With HSE06-D3(BJ)//r2SCAN+rVV10, we obtain for the etch step CHF3(g) → CHF2 (on 1 As) + F (on 1 In) (CHF3 breaking its C-F bond) on bare (110)-oriented InAs substrate (1.57 nm² cell) (remark: its k-points omit Γ, so the gap may be too wide) a calculated gap of the thin slab with its surface states (before the step) of 1.99 eV, a highest occupied level of the slab (before the step, relative to vacuum) of -5.54 eV, a lowest unoccupied level of the slab (before the step, relative to vacuum) of -3.55 eV, a calculated gap of the thin slab with its surface states (at the transition state) of 2.00 eV and a calculated gap of the thin slab with its surface states (with the products adsorbed) of 2.01 eV. With HSE06-D3(BJ)//r2SCAN+rVV10, we obtain for the etch step (*NH)(*O)2SiF + HCl(g) → (*NH)(*O)SiClF + *OH (HCl breaking the Si-O back bond; NH in place of one of the site's O neighbours) on α-cristobalite SiO2(101) with 4.9 single silanols per nm² (1.63 nm² cell) a calculated gap of the thin slab with its surface states (before the step) of 6.92 eV, a highest occupied level of the slab (before the step, relative to vacuum) of -8.23 eV, a lowest unoccupied level of the slab (before the step, relative to vacuum) of -1.31 eV, a calculated gap of the thin slab with its surface states (at the transition state) of 6.71 eV and a calculated gap of the thin slab with its surface states (with the products adsorbed) of 7.52 eV. With HSE06-D3(BJ)//r2SCAN+rVV10, we obtain for the etch step (*Si)2(*SiH)SiF + HF(g) + H2O(g) → (*Si)(*SiH)SiF2 + *SiH + H2O(g) (HF breaking the Si-Si back bond, with H2O as the proton's relay; doped with P; P in place of a subsurface Si, two bonds from the site) on Si(100)(2×1) with two H atoms per dimer (one on each Si) (1.18 nm² cell) (remark: its k-points omit Γ, so the gap may be too wide) a calculated gap of the thin slab with its surface states (at the transition state) of 1.08 eV. With r2SCAN+rVV10, we obtain for the reaction N-H* + N-Si(NH2)3* → (N)2Si(NH2)2* + NH3 (condensation; following N-H* + SiCl4 → N-SiCl3* + HCl and then N-SiCl3* + NH3 → N-SiCl2(NH2)* + HCl and then N-SiCl2(NH2)* + NH3 → N-SiCl(NH2)2* + HCl and then N-SiCl(NH2)2* + NH3 → N-Si(NH2)3* + HCl; the grafted Si is bonded to one NH of the surface) on β-Si<sub>3</sub>N<sub>4</sub>(0001) with NH<sub>2</sub> at 6.0 × 10¹⁴ cm⁻² and NH at 6.0 × 10¹⁴ cm⁻² (1.50 nm² cell) a calculated gap of the thin slab with its surface states (before the step) of 3.64 eV, a calculated gap of the thin slab with its surface states (at the transition state) of 3.19 eV and a calculated gap of the thin slab with its surface states (after the step, with any gaseous product gone) of 3.72 eV. Calculations on the etch step *In + *OH + HCl(g) → *In-Cl + H2O(g) (HCl turning OH into H2O; once the site has reacted with 1 HCl) on clean bixbyite-type In<sub>2</sub>O<sub>3</sub>(111) (1.78 nm² cell) with HSE06-D3(BJ)//r2SCAN+rVV10 yield a calculated gap of the thin slab with its surface states (before the step) of 2.38 eV, a highest occupied level of the slab (before the step, relative to vacuum) of -7.20 eV, a lowest unoccupied level of the slab (before the step, relative to vacuum) of -4.82 eV, a calculated gap of the thin slab with its surface states (after the step, with any gaseous product gone) of 2.40 eV, a highest occupied level of the slab (after the step, with any gaseous product gone, relative to vacuum) of -7.48 eV and a lowest unoccupied level of the slab (after the step, with any gaseous product gone, relative to vacuum) of -5.07 eV. With HSE06-D3(BJ)//r2SCAN+rVV10, we obtain for the etch step (*Ge)(*GeH)2GeBr + HBr(g) → (*GeH)2GeBr2 + *GeH (HBr breaking the Ge-Ge back bond) on H-terminated Ge(110) (one H per surface Ge atom) (1.36 nm² cell) (remark: its k-points omit Γ, so the gap may be too wide) a calculated gap of the thin slab with its surface states (before the step) of 2.46 eV, a highest occupied level of the slab (before the step, relative to vacuum) of -5.38 eV, a lowest unoccupied level of the slab (before the step, relative to vacuum) of -2.93 eV, a calculated gap of the thin slab with its surface states (at the transition state) of 1.48 eV and a calculated gap of the thin slab with its surface states (with the products adsorbed) of 2.36 eV. Calculations on the etch step *Al + *OH + HCl(g) + H2O(g) → *Al-Cl + H2O(g) + H2O(g) (HCl turning OH into H2O, with H2O as the proton's relay) on AlN(10-10) surface with one OH on every surface Al atom and one H on every surface N atom (0.93 nm² cell) with HSE06-D3(BJ)//r2SCAN+rVV10 (remark: the saddle covers only a later part of the step; the surface is metastable, as it has a lower form) yield a calculated gap of the thin slab with its surface states (at the transition state) of 5.83 eV.